{"compound": "Cr2Ga3Si", "space_group": "C2", "method": "DFT-r2SCAN", "average volume per atom [Å³ per atom]": 14.6}
{"compound": "AuCoO₂", "space_group": "P6₃/mmc", "method": "DFT-r2SCAN", "incompressibility [GPa]": 214}
{"compound": "ZnBe3P2N6", "space_group": "P1", "method": "DFT-r2SCAN", "G [GPa]": 161, "Young's modulus E [GPa]": 389}
{"compound": "TiMo3B8", "space_group": "P6/mmm", "method": "DFT-r2SCAN", "magnetic moment [μ_B/atom]": 0.00}
{"compound": "VInO₃", "space_group": "P6₃mc", "method": "r2SCAN+U", "calculated smallest direct gap [eV]": 0.31}
{"compound": "Cu₂FeHf", "space_group": "P1̄", "method": "DFT-r2SCAN", "largest local moment [μB]": 2.24, "saturation magnetization [T]": 0.00, "magnitude of the spin polarisation P at the Fermi energy [%]": 0.00, "energy of the lowest non-ferromagnetic order relative to the ferromagnetic state [meV per magnetic atom]": -16}
{"compound": "Ti8MnCu7", "space_group": "P4mm", "method": "DFT-r2SCAN", "G [GPa]": 54, "Young's modulus E [GPa]": 143}
{"compound": "Mo4C3", "space_group": "Pmn21", "system": "no spin", "method": "DFT-r2SCAN", "average volume per atom [Å³ per atom]": 11.2}
{"compound": "FeO₂H", "space_group": "R3m", "method": "r2SCAN+U+rVV10", "ΔEf [eV atom⁻¹]": -1.44, "expt.": "FeO2H (goethite (α), Pnma): formation enthalpy -559.3 kJ/mol (298 K)"}
{"compound": "ScFeZn₂O₅", "space_group": "Pca2₁", "method": "r2SCAN+U", "magnetic moment [μ_B/atom]": 0.00}
{"compound": "TiCaN₂", "space_group": "P4/nmm", "method": "DFT-r2SCAN", "D_calc [g/cc]": 3.58, "cohesive energy (E_coh) [eV atom⁻¹]": 5.73}
{"compound": "CoNi2Ge2", "space_group": "P21/m", "method": "DFT-r2SCAN", "average volume per atom [Å³ per atom]": 12.3}
{"compound": "Cu₃CaO₄", "space_group": "Pm3̄n", "method": "DFT-r2SCAN", "average volume per atom [Å³ per atom]": 10.7}
{"compound": "Co₈LaCa₇N₈", "space_group": "I4̄m2", "method": "DFT-r2SCAN", "average volume per atom [Å³ per atom]": 15.1}
{"compound": "NiYSi", "space_group": "P6̄m2", "method": "the RPA on formation and cohesion (on r2SCAN's orbitals)", "ΔEf^RPA [eV atom⁻¹]": -0.79, "E_coh (RPA) [eV atom⁻¹]": 5.12}
{"compound": "HfCO₄", "space_group": "P2₁", "method": "r2SCAN+rVV10", "D_calc [g/cc]": 5.72, "decomposition energy ΔEd (compound minus competing phases) [meV per atom]": 67, "cohesive energy (E_coh) [eV atom⁻¹]": 6.86}
{"compound": "NbMn₂Si", "space_group": "Fm3̄m", "system": "j: 0.95, double counting: fixed, bands: pbesol, kelvin: 600", "method": "PBEsol+DMFT at 600 K with J = 0.95 eV and a fixed double counting", "smaller of the magnetic-ion shares of the valence and conduction band edge states in DMFT, taken as 0 when no gap exists or a wide band sets it [%]": 0.00}
{"compound": "Cr₄ScLuSi₄", "space_group": "P4/mmm", "method": "DFT-r2SCAN", "D_calc [g/cc]": 5.62, "decomposition energy ΔEd (compound minus competing phases) [meV per atom]": 4, "cohesive energy (E_coh) [eV atom⁻¹]": 4.59, "density of states at the Fermi level [per eV per atom]": 0.43}
{"compound": "NbTaO₄", "space_group": "Pc", "system": "(010)-oriented surface", "method": "DFT-r2SCAN", "γ_surf [J/m^2]": 1.21}
{"compound": "Co₂Nb", "space_group": "I4/mmm", "method": "r2SCAN+rVV10", "D_calc [g/cc]": 8.78, "density of states at the Fermi level [per eV per atom]": 0.527}
{"compound": "Ga₃Ni₆VTa₂", "space_group": "I4/mmm", "method": "DFT-r2SCAN", "average volume per atom [Å³ per atom]": 12.6}
{"compound": "AlIn₂", "space_group": "P2₁/c", "method": "DFT-r2SCAN", "D_calc [g/cc]": 6.09, "cohesive energy (E_coh) [eV atom⁻¹]": 2.78, "density of states at the Fermi level [per eV per atom]": 0.42}
{"compound": "TcO₃", "space_group": "Pnma", "method": "DFT-HSE06", "calculated smallest direct gap [eV]": 1.85, "calculated electronic band gap Eg with SOC included [eV]": 1.76, "D_calc [g/cc]": 4.20, "decomposition energy ΔEd (compound minus competing phases) [meV per atom]": 113}
{"compound": "V₂IrO₇", "space_group": "Pnna", "method": "r2SCAN+rVV10", "magnetic moment [μ_B/atom]": 0.00}
{"compound": "Ti₄GaN₃", "space_group": "P6₃/mmc", "method": "PBEsol+DMFT at 600 K with a fixed double counting, paramagnetic", "DMFT-calculated electronic gap of the paramagnet [eV]": 0.0, "DMFT quasiparticle mass enhancement m*/mb": 1.18, "DMFT Sommerfeld coefficient per mole of formula units [mJ/(mol K²)]": 3.6, "highest DMFT-calculated instantaneous local moment along the quantization axis [μB]": 1.55, "DMFT long-time local moment along one axis in the paramagnetic state, maximum over sites [μB]": 0.06}
{"compound": "LiMn2GaGe2", "space_group": "P4mm", "method": "DFT-r2SCAN", "D_calc [g/cc]": 5.65, "decomposition energy ΔEd (compound minus competing phases) [meV per atom]": 88, "cohesive energy (E_coh) [eV atom⁻¹]": 3.28, "density of states at the Fermi level [per eV per atom]": 0.35}
{"compound": "Cu3FeRh4O9", "space_group": "P-6m2", "method": "r2SCAN+U+rVV10", "energy lowering from the trial's own spin structure to the most stable one found, whether collinear or non-collinear [meV per magnetic atom]": 25.7, "energy gain of noncollinear order at fixed geometry [meV per magnetic atom]": 25.8, "angle between the nearest non-collinear spins [deg]": 120, "noncollinear stabilization energy relative to the most stable collinear configuration [meV per magnetic atom]": 21.9, "noncoplanar energy gain ΔE vs. the lowest collinear or coplanar spin arrangement [meV per magnetic atom]": 0.0, "net magnetization μ₀M with unconstrained spin directions [T]": 0.00}
{"compound": "GaCr₂Ge", "space_group": "Cmcm", "method": "DFT-r2SCAN", "magnetic moment [μ_B/atom]": 0.00}
{"compound": "SrCsI₃", "space_group": "Pnma", "method": "diffusion Monte Carlo on cohesion (with LDA's fixed nodes)", "DMC cohesive energy [eV atom⁻¹]": 3.26}
{"compound": "GeSb₂S₇", "space_group": "P1̄", "method": "r2SCAN+rVV10", "ΔEf [eV atom⁻¹]": -0.24}
{"compound": "Ba₄Sb₂O₉", "space_group": "P2₁/c", "method": "DFT-r2SCAN", "D_calc [g/cc]": 6.29, "decomposition energy ΔEd (compound minus competing phases) [meV per atom]": 21, "cohesive energy (E_coh) [eV atom⁻¹]": 5.05}
{"compound": "Bi₃Pd₅Sc₂", "space_group": "P3m1", "method": "r2SCAN+rVV10", "ΔEf [eV atom⁻¹]": -0.63}